hybrid DFT (HSE06) predicts that a Nb-on-In substitution in ZB indium(III) phosphide (lowest-energy configuration for each charge state) has a change in formation energy at a hydrostatic volume change of -1.5% (charge +1, Fermi level at the valence band top) of -18 meV, a change in formation energy at a hydrostatic volume change of +1.5% (charge +1, Fermi level at the valence band top) of 18 meV, a change in formation energy at -2% biaxial strain in the (001) plane in the most favourable orientation (charge +1, Fermi level at the valence band top) of 11 meV, a change in formation energy at +2% biaxial strain in the (001) plane in the most favourable orientation (charge +1, Fermi level at the valence band top) of 124 meV, a change in formation energy at -1% strain under uniaxial stress along [110] in the most favourable orientation (charge +1, Fermi level at the valence band top) of 37 meV and a change in formation energy at +1% strain under uniaxial stress along [110] in the most favourable orientation (charge +1, Fermi level at the valence band top) of 33 meV.

r2SCAN with semicore states gives an O atom (bonded to 3 In and 1 Zn at 1.97 to 2.22 Å) in amorphous In-Zn oxide (In:Zn = 1:1) (defect-free, quenched sample 7) (remark: such values missed their lab check; a learned potential made the glass) a quadrupole coupling C_Q of ¹⁷O of -2.49 MHz.

RPBE + harmonic transition-state theory on rescaled r2SCAN geometries and vibrations gives diffusion of interstitial F in Ni₂Al₃ (space group P-3m1) (parallel to the (001) plane, where diffusion is fastest, p(F₂) = 1 bar, dilute limit, compound formation neglected) (remark: not checked against measurements; the barrier within one plane is at rougher settings; one saddle of the network is mostly a move of host atoms, with an assumed prefactor; one hop wasn't confirmed by a DFT saddle, so a barrier may be higher; reaching this path from the most stable site may cost more; beyond the dilute limit, so only a formal value) a log10 of the permeability in atoms/(m s) (100 °C) of 33.4, a log10 of the permeability in atoms/(m s) (400 °C) of 26.5 and a log10 of the permeability in atoms/(m s) (800 °C) of 23.4.

PBEsol on HSE06 geometries predicts that a Ti-on-Hf substitution next to a Zr-on-Hf substitution in monoclinic hafnium dioxide (charge -2, spin 1, about C1 symmetry, nucleus: Zr with 7 O at 1.96 to 2.31 Å, part of the defect, 3.91 Å from the atom with the most spin) (remark: hardly checked against measurements for such a metal; the isotropic part is numerically unsure by about 3 MHz; the isotropic part lacks core polarization) has an isotropic ⁹¹Zr hyperfine coupling a of 3.10 MHz.

rev-vdW-DF2 predicts that Cu(CF3C(O)CC(CF3)O)(cod) adsorbed on Al/Cu-terminated η2-CuAl(001) (axes b < c < a) (cod: 1,5-cyclooctadiene) (remark: some starts fell apart, so it may be short-lived) has a Cu-O bond length within the adsorbate of 1.99 Å, a longest O-C bond length within the adsorbate of 1.30 Å and a longest C-F bond length within the adsorbate of 1.37 Å.

hybrid DFT (HSE06) predicts that a near-interface V_Ga at HfO₂/GaN(0001) (d = 6.1 Å from interface 1 into GaN, (0001) Ga-face of GaN abutting HfO₂, NN: 4 N) (remark: one site in one model; a metastable level; a broken-symmetry spin state; this method missed its lab check) has a vertical level above valence band of GaN (charge +1 to 0) of 1.14 eV, a relaxation energy after the vertical transition (charge +1 to 0) of 0.42 eV, a vertical level above valence band of GaN (charge 0 to +1) of 0.15 eV, a relaxation energy after the vertical transition (charge 0 to +1) of 0.57 eV and a mass-weighted displacement ΔQ between the charge states (+1/0) of 2.1 amu^½ Å.

DFT (r2SCAN) predicts that boron at a Σ = 19 (331)[1-10] symmetrical tilt boundary in an fcc copper bicrystal (minimum-energy interstitial configuration, one solute per 1.11 nm²) (remark: this method missed its lab check) has a segregation energy from an interstitial site in bulk Cu (negative if bound) of -1.63 eV.

ωB97X-D3(BJ) predicts that the transition state of the gas-phase abstraction Cu(iPr-amd) + NH2 → Cu(CH3CH(CH3)NC(CH2)NCH(CH3)CH3) + NH3 (doublet path; iPr-amd: N,N'-diisopropylacetamidinate) has a C-H distance (breaking bond) of 1.47 Å, a C-H Mayer bond order (breaking bond) of 0.53, a N-H distance (forming bond) of 1.37 Å and a N-H Mayer bond order (forming bond) of 0.42.

HSE06 on r2SCAN geometries gives GaSb (F-43m) with Ge on 6.25% of the Ga sites (1.1×10²¹ cm⁻³) (periodic array of neutral dopants, at the undoped r2SCAN+rVV10 lattice, no spin-orbit coupling) (remark: not checked against measurements) a shift of the valence band edge on doping (aligned at the host's cores) of -0.057 eV, a spectral weight kept by the valence band edge of 99 %, a share of the valence band edge on Ge of 1.2 %, a shift of the conduction band edge on doping (aligned at the host's cores) of -0.324 eV, a spectral weight kept by the conduction band edge of 77 % and a share of the conduction band edge on Ge of 9.5 %.

r2SCAN ΔSCF predicts that a Zn atom (with a share of the trapped electrons; neighbours O at 2.02, 2.05 and 2.19 Å; nearest metal Zn at 2.45 Å; 3.25 Å from the defect) at an O vacancy holding one H (charge -1; as H on metal; the missing O was bonded to 2 Ga and 1 Zn; nearest metals Ga at 1.6 Å, Zn at 2.0 Å, Ga at 2.9 Å, Zn at 3.0 Å and Zn at 3.3 Å) in amorphous Ga-Zn-O with Ga:Zn = 1:5 (remark: not checked against measurements; a learned potential made the glass; metals trap two of the electrons, and in HSE06 such forms are almost never as stable as charge +1; without the cell's charged background, about 0.2 eV higher per unit of positive charge) has a core-level Zn 2p binding-energy shift (relative to its element's mean in the defect-free film) of -0.02 eV.

HSE06 at r2SCAN's lattice gives a P-on-Te substitution next to a P-on-Te substitution in zinc-blende cadmium(II) telluride (charge +2, C1 symmetry, local vibrational mode: the 2nd highest of 7 found about its light atoms, mainly a stretch of Cd-P) a harmonic wavenumber (64-site cell, one k-point) of 336 cm-1.

rev-vdW-DF2 predicts that the reaction Ir(Me-amd)(CO)2* → Ir(Me-amd)(CO)* + CO* on Ir(111) precovered with 7.4 O per nm² (1.61 nm² cell, Me-amd: N,N'-dimethylacetamidinate) (remark: the barrier may be too high, as the path starts above the reactants' lowest state) has a Ir-C distance in the transition state (breaking bond) of 2.60 Å, a magnitude of the transition state's imaginary frequency (rigid slab) of 41 cm-1, a net Bader charge on the adsorbate in the transition state of -0.05 e and a zero-point correction to the forward barrier of -0.05 eV.

rev-vdW-DF2 predicts that an ordered monolayer of the carboxylic acid C12H24O3 (R-COOH → RCOO* + H*, R = 11-hydroxyundecyl, H* on a surface anion) on bare wurtzite ZnO(10-10) (2.98 molecules per nm², 1 per cell) (remark: this kind of calculation missed its lab check; such tilts were far too large) has a tilt of the tails from the surface normal of 59 degrees.

optB88-vdW//rev-vdW-DF2 gives atomic H adsorbed on Si-terminated CoSi₂(111) precovered with 6.1 H per nm² (slab cell with a surface area of 1.49 nm²) (remark: the same calculation in rev-vdW-DF2 missed its lab check on clean surfaces; the clean surface's cell may differ in width) a change in adsorption energy from the clean surface (positive if weaker) of 0.01 eV.

r2SCAN+rVV10 on r2SCAN geometries gives a surplus Zn atom in BPSG with three B and two P atoms per 14 Si atoms (charge q = +2, EF − E_VBM = Eg/2, mean of the per-cell minimum-energy sites) (remark: not checked against measurements; the glass is a bond-switching model) a solution energy (against bulk Zn) of 1.64 eV and a solution energy (against a free Zn atom) of -0.04 eV.

LC-ωPBE-D3(BJ)/SMD//B3LYP-D4 gives the cleavage of the Si-N bond in Si(OH)₃-NHSiH₃ (a Si3N4 model cluster) by aqueous F⁻ (2 additional explicit water molecules, 1 M etchant, associative mechanism) (remark: this method missed its lab check; the change with temperature is unreliable; ωB97M-V's Si-N barriers are far below those from measured etch rates) a log10 of the Eyring rate per bond in s⁻¹ (80 °C, 1 mol/L of etchant) of 3.1.

BEEF-vdW on rescaled rev-vdW-DF2 geometries gives atomic Cl on the Al-terminated γ-TiAl(110) surface (indices of the four-atom cell, 1.5 Cl atoms/nm², most stable site) (remark: the same calculation in rev-vdW-DF2 missed its lab check on pure metals) an adsorption energy (Cl taken from gaseous HCl minus ½ H2, negative if exothermic) of -1.32 eV.

rev-vdW-DF2 with spin-orbit coupling gives AbA-BcB-AbA-BcB-CaC-stacked 5L MoSe₂ (atomic planes listed from the bottom, A/B/C for anions and a/b/c for cations) (remark: not checked against measurements) a conduction band minimum relative to the vacuum above (at 0.56 of the way from Γ to K) of -4.392 eV, a share of the conduction band minimum on layer 1 from the bottom of 11 %, a share of the conduction band minimum on layer 2 from the bottom of 24 %, a share of the conduction band minimum on layer 3 from the bottom of 39 %, a share of the conduction band minimum on layer 4 from the bottom of 21 % and a share of the conduction band minimum on layer 5 from the bottom of 5 %.

optB86b-vdW on r2SCAN geometries gives Bi diffusion by exchange with a vacancy in hafnium mononitride (space group Fm-3m) (N-site substitutional–vacancy pair, vacancy also on the N site) (remark: the same calculation in r2SCAN missed its lab check) an activation energy of diffusion at a fixed vacancy concentration of 2.75 eV.

hybrid DFT (HSE06) predicts that a Rh-on-Si substitution in hafnium orthosilicate (space group I4₁/amd) has a distance from the Rh atom to its nearest neighbour, O (charge +2) of 1.74 Å, a displacement of the Rh atom from the lattice site (charge +2) of 0.30 Å, a distance from the Rh atom to its nearest neighbour, O (charge +1) of 1.79 Å, a displacement of the Rh atom from the lattice site (charge +1) of 0.00 Å, a distance from the Rh atom to its nearest neighbour, O (charge 0) of 1.83 Å and a displacement of the Rh atom from the lattice site (charge 0) of 0.01 Å.

DFT (r2SCAN) gives an In atom (bonded to 5 O; 3.52 Å from the defect) at an O vacancy holding one H (charge +1; as H on metal; the missing O was bonded to 3 In; nearest metals In at 2.0 Å, In at 2.5 Å, In at 3.2 Å, In at 3.3 Å and Ga at 3.5 Å) in amorphous oxide with a metal composition of In:Ga:Zn = 3:2:1 (remark: such values missed their lab check, which had only other elements; a learned potential made the glass) a quadrupole coupling C_Q of ¹¹⁵In of -127 MHz and a field-gradient asymmetry η of 0.65.

DD-RSH-CAM predicts that an In-on-Mg substitution in ordered Mg₀.₅Zn₀.₅O (space group Pmc2₁) (atomically ordered alloy) (remark: a lower state may be missing; the host's gap may be too wide; this method missed its lab check) has a transition level above valence band (+1/0) of 5.33 eV and a transition level below conduction band (+1/0) of 0.40 eV.

r2SCAN+rVV10 gives BCl3 adsorbed on bare Ge(111), with adatoms and rest atoms (2×2) (coverage 0.60 per nm², intact) (remark: this method missed its lab check; at best metastable, as a reacted form is lower in r2SCAN+rVV10) an adsorption energy (negative if bound) of -1.01 eV.

spin-polarized r2SCAN+rVV10 on geometries relaxed without spin predicts that a shorted capacitor of polar (Pca21) ZrO2 (001) between VO2-ended SrVO3(001) electrodes (8 cation planes thick, cubic perovskite SrVO3 strained to fit the film, abrupt single-domain model, polarization counted from cubic fluorite) (remark: the same calculation in r2SCAN+rVV10 missed its lab check; the electrode is strained by up to 6.3%; an electrode reconstructed; sensitive to spin; includes any change in the interface's bonding) has a change in the electron barrier on polarization switching (pointing away from the electrode minus toward it) of -1.12 eV.